DFT results

When Au3 Pd1 Sn4 (No. 10) is calculated with WC, the density of states within about 0.2 eV of the Fermi level is 0.342 states/eV per atom.
We ran rSCAN on C1 Ge1 Sn1 Zr1 (No. 25) and found that its density of states within about 0.2 eV of the Fermi level is 0.459 states/eV per atom and its mean Fermi velocity is 4.733 10⁵ m/s.
When rock-salt TaC (Fm-3m) (+2% uniaxial strain along [111], other dimensions held) is calculated with LDA, the density of states within about 0.2 eV of the Fermi level is 0.333 states/eV per atom and the mean Fermi velocity is 9.119 10⁵ m/s.
We ran PBE on Cu1 Mo1 (No. 123) and found that its density of states within about 0.2 eV of the Fermi level is 0.684 states/eV per atom and its mean Fermi velocity is 5.671 10⁵ m/s.
We ran vdW-DF-cx on Nb1 Pt1 S6 Sn1 (No. 8) ((010) plane strained biaxially by -2.4%, remaining dimensions unchanged) and found that its density of states within about 0.2 eV of the Fermi level is 0.417 states/eV per atom.
When cadmium titanium oxide (No. 221) (lattice fixed to that of CdZrO$_{3}$) is calculated with MS2, the density of states within about 0.2 eV of the Fermi level is 0.039 states/eV per atom.
When Ag2 Al1 Sn1 (No. 187) is calculated with PBEsol (remark: doubtful), the density of states within about 0.2 eV of the Fermi level is 0.301 states/eV per atom.
We ran LDA+SOC on tantalum metal (No. 229) and found that its density of states within about 0.2 eV of the Fermi level is 1.431 states/eV per atom and its mean Fermi velocity is 5.719 10⁵ m/s.